Simulation summary

| Formula | System | Functional | Remark | Result |
|---|---|---|---|---|
| isolated W adatom on Mo(110) whose top layer contains Ni at a fraction of 1/4 | - | r2SCAN+rVV10 | the added element's arrangement is assumed | shortest distance to an Mo atom at the transition state of the lowest-barrier hop 2.28 Å; z$_{TS}$ − z$_{top}$(clean) for the lowest-barrier hop 1.78 Å; Bader partial charge at the lowest-barrier hop's transition state -0.14 e; abs(μ$_{spin}$) on the adatom (Hirshfeld, easiest-hop saddle) 0.00 Bohr magnetons |
| AlAs(110) surface without adsorbates | reaction PH3(g) → PH2* + H* (dissociative adsorption; PH2 goes to the Al atom and H to the As atom) at two bonded surface atoms (bare Al and bare As), in-plane supercell area 1.36 nm² | transition-state theory on ωB97M-V//r2SCAN+rVV10 | r2SCAN+rVV10 missed its lab check on barriers | log10 of the number of barrier crossings per second per free site from the gas at 1 Torr, 400 °C -2.9; log10 of the number of barrier crossings per second per free site from the gas at 1 Torr, 550 °C -1.9; log10 of the number of barrier crossings per second per free site from the gas at 1 Torr, 700 °C -1.1; log10 k (s⁻¹) for barrier crossing from the adsorbed state, 400 °C 0.6; log10 k (s⁻¹) for barrier crossing from the adsorbed state, 550 °C 2.8; log10 k (s⁻¹) for barrier crossing from the adsorbed state, 700 °C 4.3 |